First-principles data

Task: estimate the scalar-relativistic r2SCAN result for an isolated Al⁰–Zr⁰ atom pair (lowest electronic state found).
Answer: highest occupied orbital energy (1.8 Å apart) -3.76 eV, highest occupied orbital energy (2 Å apart) -3.88 eV, highest occupied orbital energy (2.2 Å apart) -3.80 eV and highest occupied orbital energy (2.4 Å apart) -3.78 eV

Q: What does scalar-relativistic r2SCAN give for an isolated pair of neutral Cu and Kr atoms (lowest electronic state found)?
A: The highest occupied orbital energy (1.2 Å apart) is -3.44 eV, the highest occupied orbital energy (1.3 Å apart) is -3.53 eV, the highest occupied orbital energy (1.4 Å apart) is -3.58 eV, the highest occupied orbital energy (1.5 Å apart) is -3.62 eV, the highest occupied orbital energy (1.6 Å apart) is -3.66 eV and the highest occupied orbital energy (1.8 Å apart) is -3.77 eV.

Q: What does scalar-relativistic r2SCAN give for an isolated pair of neutral He and Ag atoms (lowest electronic state found)?
A: The highest occupied orbital energy (0.07 Å apart) is -3.14 eV, the highest occupied orbital energy (0.1 Å apart) is -3.15 eV, the highest occupied orbital energy (0.125 Å apart) is -3.17 eV, the highest occupied orbital energy (0.15 Å apart) is -3.17 eV, the highest occupied orbital energy (0.2 Å apart) is -3.18 eV and the highest occupied orbital energy (0.25 Å apart) is -3.24 eV.

Q: What does scalar-relativistic r2SCAN give for an isolated O⁰–Kr⁰ atom pair (lowest electronic state found)?
A: The highest occupied orbital energy (0.15 Å apart) is -4.15 eV, the highest occupied orbital energy (0.2 Å apart) is -4.06 eV, the highest occupied orbital energy (0.25 Å apart) is -3.80 eV, the highest occupied orbital energy (0.3 Å apart) is -4.21 eV, the highest occupied orbital energy (0.35 Å apart) is -5.20 eV and the highest occupied orbital energy (0.4 Å apart) is -4.60 eV.

Q: What does scalar-relativistic r2SCAN give for an isolated B⁰–Mn⁰ atom pair (lowest electronic state found)?
A: The highest occupied orbital energy (0.1 Å apart) is -5.13 eV, the highest occupied orbital energy (0.125 Å apart) is -5.19 eV, the highest occupied orbital energy (0.15 Å apart) is -5.26 eV, the highest occupied orbital energy (0.2 Å apart) is -5.34 eV, the highest occupied orbital energy (0.25 Å apart) is -5.42 eV and the highest occupied orbital energy (0.3 Å apart) is -4.45 eV.

Task: estimate the scalar-relativistic r2SCAN result for an isolated Si⁰–P⁰ atom pair (lowest electronic state found).
Answer: highest occupied orbital energy (0.9 Å apart) -3.81 eV, highest occupied orbital energy (1 Å apart) -3.91 eV, highest occupied orbital energy (1.1 Å apart) -4.29 eV, highest occupied orbital energy (1.2 Å apart) -4.87 eV, highest occupied orbital energy (1.3 Å apart) -5.49 eV and highest occupied orbital energy (1.4 Å apart) -6.01 eV

Task: estimate the scalar-relativistic r2SCAN result for an isolated pair of neutral Kr and Bi atoms (lowest electronic state found).
Answer: highest occupied orbital energy (2.4 Å apart) -3.68 eV, highest occupied orbital energy (2.6 Å apart) -3.73 eV, highest occupied orbital energy (2.8 Å apart) -4.26 eV, highest occupied orbital energy (3 Å apart) -4.66 eV, highest occupied orbital energy (3.25 Å apart) -5.02 eV and highest occupied orbital energy (3.5 Å apart) -5.25 eV

Task: estimate the scalar-relativistic r2SCAN result for an isolated pair of neutral Ni and Sr atoms (lowest electronic state found).
Answer: highest occupied orbital energy (1.2 Å apart) -3.41 eV, highest occupied orbital energy (1.3 Å apart) -3.39 eV, highest occupied orbital energy (1.4 Å apart) -3.39 eV, highest occupied orbital energy (1.5 Å apart) -3.41 eV, highest occupied orbital energy (1.6 Å apart) -3.45 eV and highest occupied orbital energy (1.8 Å apart) -3.56 eV